First-principles data

ZnLaSbS (R-3m, rhombohedral), tellurium substituting for antimony (Te_{Sb}), 1 out of 8 / hybrid DFT (HSE06) (remark: doubtful: it includes the strain energy of another functional's geometry) / substitution energy: -0.30 eV
intermetallic CoPt₅ (P-62m, hexagonal) / HISS / density of states within about 0.2 eV of the Fermi level: 0.650 states/eV per atom / spin polarisation near the Fermi level: -68.22 % / largest spin moment on one atom: 2.448 μB
intermetallic Ru₃Ga (P6₃/mmc, hexagonal) / PET-OMAD-S (machine-learned potential) (remark: doubtful: the cell is unstable against strain in DFT) / elastic constant C44: 78.48 GPa / Poisson's ratio (Hill average): 0.366
magnesium zinc phosphide (MgZn₂P₂) (P-3m1, trigonal), (11-20) slab, slab thickness = 9.8 Å / hybrid DFT (HSE06) / electron affinity: 3.67 eV
intermetallic AgCu₂ (I4/mmm, tetragonal), neutral silver-on-copper antisite (Ag_{Cu}), calculated in a cell of 27 atoms / DFT-LDA / density of states within about 0.4 eV of the Fermi level: 0.276 states/eV per atom
SnMo₃S₅Se₃ (P3m1, trigonal), neutral sulfur vacancy (V_{S}) (site 4 of 5), calculated in a cell of 36 atoms / r2SCAN+rVV10 (remark: doubtful: the cells may differ in a second way, such as a distortion that only some of them made, so their differences needn't come from the stated change) / calculated gap between filled and empty levels: 0.118 eV
intermetallic CoPt₃Ni₃ (Imm2, orthorhombic), (010) slab, slab thickness = 3.6 Å / DFT (PBEsol) / mean distance to the nearest neighbour: 2.424 Å / distance between the film's outermost nuclei: 2.591 Å / shortest distance between two atoms: 2.304 Å
C40 titanium disilicide, cadmium substituting for silicon (Cd_{Si}), 5.56% Cd doping / DFT (r2SCAN) / density of states within about 0.4 eV of the Fermi level: 0.467 states/eV per atom